Calculated properties

[HSEsol] copper(II) titanate (P-1), N dopant on an O site (site 3 of 3), 1 in 18: theoretical gap between filled and empty levels = 1.693 eV, net spin moment of the cell = 1 μB, largest spin moment on one atom = 0.747 μB
[HSE06] W2S2SeTe (P3m1), As dopant on a Te site (site 2 of 2), 1 in 6: theoretical gap between filled and empty levels = 0.000 eV
[r2SCAN] SrAl2TiO6 (C2/c), (010) surface, 11.0 Å film: theoretical band gap = 3.0 eV
[HSE06] Mo2Ru4CuAl (R-3m), neutral Mo vacancy, 32-atom cell, from the pure elements (remark: doubtful: it includes the strain energy of another functional's geometry): formation energy = 4.4 eV
[r2SCAN] InAl3Sb4 (R3m), Si substituting for Sb (site 1 of 4), 6.25% Si: lattice constant a = 4.404 Å, lattice constant c = 43.41 Å, mean distance from the doped site to its 4 nearest neighbours = 2.544 Å, change in volume per atom = -1.667 %
[PBEsol+D3] Ge7C (Imm2), neutral Ge-site vacancy (site 5 of 7), 32-atom cell, C-rich (remark: doubtful: it includes the strain energy of another functional's geometry): formation energy = 2.4 eV
[MACE-MPA-0 (machine-learned potential)] Ca-La-Pt compound CaLa3Pt2 (Pmc21), neutral La-site vacancy (site 1 of 3), 24-atom cell, from the pure elements: formation energy = 1.5 eV
[r2SCAN] (100)-oriented In4PAs3 surface (Pmn21), 4.3 Å film: electron affinity = 3.5 eV
[HISS] Pd-Ni-Ag-In compound Pd2Ni2AgIn5 (P3m1): density of states within about 0.4 eV of the Fermi level = 0.302 states/eV per atom
[r2SCAN] Ta-Nb-Au compound Ta3Nb2Au (P4/mmm), neutral Nb-on-Au antisite, 24-atom cell: mean outward shift of the defect site's first shell of neighbours = -0.011 Å, largest shift of a host atom = 0.047 Å
[r2SCAN] In5AlP4As2 (Pm), Sn dopant on an Al site, 1 in 4: theoretical widest gap near the Fermi level = 0.781 eV, theoretical gap between filled and empty levels = 0.000 eV
[PET-OMat-S (machine-learned potential)] CaPb4S5 (Immm): formation energy = -0.9 eV/atom
[optB88-vdW] LaH2I (R-3m), 2D slab, 1 layer (remark: doubtful: it includes the strain energy of another functional's geometry): formation energy = -1.1 eV/atom
[optB88-vdW] SrRu2GeP (I4mm): density of states within about 0.4 eV of the Fermi level = 0.456 states/eV per atom
[HISS+SOC] SbTeCl (P3m1): theoretical band gap = 1.4 eV
[r2SCAN+D4] B2NP (P-4m2), neutral B-on-P antisite, 64-atom cell, from the pure elements: formation energy = 1.2 eV
[LC-ωPBE] Cs2Mn3Te4 (Ibam), neutral Te vacancy, 36-atom cell (remark: not the ground state): theoretical widest gap near the Fermi level = 5.954 eV, theoretical gap between filled and empty levels = 5.954 eV, net spin moment of the cell = 60 μB, largest spin moment on one atom = 4.730 μB
[HSE06] Sc-Pt-Cu-Cd compound Sc4Pt2CuCd (C2/m): volume = 18 Å³/atom
[PBEsol] U-Pt-Sn compound UPt2Sn (P63/mmc), (11-20) face, 6.2 Å film: work function = 4.0 eV
[HISS] vanadium nickel phosphide VNiP (P-62m), neutral Ni-site vacancy, 27-atom cell: density of states within about 0.4 eV of the Fermi level = 0.334 states/eV per atom
[r2SCAN+SOC] Ga5AlAsSb5 (Pm), B dopant on a Ga site (site 5 of 5), 1 in 20 (remark: doubtful: it includes the strain energy of another functional's geometry): substitution energy = 2.3 eV
[rVV10] SnSb2Te4 (R-3m), Tl dopant on a Sn site, 1 in 4: substitution energy = 0.2 eV
[HISS] (10-10)-oriented Y2NO surface (R-3m), 9.8 Å film: work function = 3.3 eV
[r2SCAN+SOC] Sr2Ca2La4In7Sn (Cm), middle pair (remark: doubtful: it includes the strain energy of another functional's geometry): interaction energy of the pair (negative for attraction) = 0.094 eV